[PET-OMat-S (machine-learned potential)] MoTa2HfC3 in #160, point defect Pb_Ta (site 1 of 2), substitution level 1/8: substitution energy = 3.6 eV